Computed values

Calculations on SrPb2SnTe4 (space group P4/mmm) with PBEsol yield a mean electron mass of 0.13 m_e.
With PBEsol, we obtain for PbSnS2 (space group R-3m) (remark: without LO-TO splitting) a top optical phonon of 232 cm-1.
With TM, we obtain for SrZrAs2O8 (space group C2/m) an energy of formation of -2.24 eV/atom.
Calculations on NbRh3 (space group Pm-3m) (-3% biaxial strain parallel to (110)) with HSE06 (remark: without LO-TO splitting) yield a top optical phonon of 280 cm-1.